First-principles data

r2SCAN with HSE06 band edges run on NiAs/AlGaN₂(101̄0) interface (remark: this method failed its lab check) finished: n-type Schottky barrier height = 1.75 eV, p-type Schottky barrier height = 2.43 eV
r2SCAN run on CoSi₂(001)/Si₀.₅Ge₀.₅(001) interface with Sb substituted for Ge or Si, areal density 1.62 × 10¹⁴ cm⁻² (remark: a nearly equal site gives another shift; an idealized interface; this method failed its lab check) finished: barrier height for electrons (Φ_B,n) = 0.07 eV, barrier height for hole injection from the contact = 0.53 eV
r2SCAN+rVV10 with HSE06 band edges run on tetragonal ZrSiS(001) contact on cubic CsHgF₃(100) (remark: this method failed a lab check: a barrier's change between two metals on one substrate) finished: n-type Schottky barrier height = 0.11 eV, p-type Schottky barrier height = 2.22 eV
r2SCAN+rVV10 with HSE06 band edges run on tetragonal Ta₂Si(211) contact on zinc-blende AlSb(110) (remark: this method failed a lab check: a barrier's change between two metals on one substrate) finished: n-type Schottky barrier height = 0.82 eV, p-type Schottky barrier height = 0.74 eV
r2SCAN+rVV10 with HSE06 band edges run on Pm-3m SrTl(110) on Pm-3m Ca3BiN(110) (remark: this method failed a lab check: a barrier's change between two metals on one substrate) finished: n-type Schottky barrier height = 0.68 eV
r2SCAN with HSE06 band edges run on ZrCr2 on AlN(000-1) (remark: this method failed its lab check) finished: n-type Schottky barrier height = 1.23 eV, p-type Schottky barrier height = 4.38 eV
r2SCAN+rVV10 with HSE06 band edges run on Ag(001) on a berlinite-structured GaPO₄(011̄2) substrate finished: n-type Schottky barrier height = 2.35 eV
r2SCAN+rVV10 with HSE06 band edges run on trigonal Sb₂Te(0001) contact on cubic Rb₂TeCl₆(111) (remark: this method failed a lab check: a barrier's change between two metals on one substrate) finished: n-type Schottky barrier height = 0.41 eV, p-type Schottky barrier height = 2.66 eV
r2SCAN with HSE06 band edges run on Dy/InAs(110) interface (remark: this method failed a lab check: a barrier's change between two contacts on one III–V crystal; this method failed a lab check: a barrier's change between two nitrides or other such compounds on Si or Ge; 4f levels left out) finished: n-type Schottky barrier height = -0.41 eV, p-type Schottky barrier height = 0.66 eV
r2SCAN+rVV10 with HSE06 band edges run on cubic LaPt₂(110) contact on rhombohedral SrCN₂(011̄2) (remark: this method failed a lab check: a barrier's change between two metals on one substrate) finished: n-type Schottky barrier height = 1.75 eV, p-type Schottky barrier height = 2.66 eV
r2SCAN with HSE06 band edges run on ScGa₃/6H-SiC(0001̄) interface (remark: this method failed its lab check) finished: n-type Schottky barrier height = 1.76 eV, p-type Schottky barrier height = 1.15 eV
r2SCAN+rVV10 with HSE06 band edges run on rhombohedral Y₂C(0001) contact on cuprite Cu₂O(111) (remark: this method failed a lab check: a barrier's change between two metals on one substrate) finished: n-type Schottky barrier height = 0.51 eV, p-type Schottky barrier height = 1.44 eV
r2SCAN with hybrid band edges run on GaN covered by P₀.₆Al₀.₄O₂.₁ (remark: a learned potential made the glass; this method failed a lab check: barrier for electrons) finished: electron injection barrier = 3.724 eV
r2SCAN+rVV10 with HSE06 band edges run on hexagonal Mo₂GaC(0001) contact on monoclinic HfZrO₄(001) [ferroelectric hafnia (100)] (remark: this method failed a lab check: a barrier's change between two metals on one substrate) finished: n-type Schottky barrier height = 1.76 eV, p-type Schottky barrier height = 3.96 eV
r2SCAN+rVV10 with HSE06 band edges run on Sn(100) on an In₂O₃(112̄0) (corundum type) substrate finished: n-type Schottky barrier height = -0.71 eV
r2SCAN with HSE06 band edges run on PdZn on AlN(0001) (remark: this method failed its lab check) finished: n-type Schottky barrier height = 2.80 eV, p-type Schottky barrier height = 2.81 eV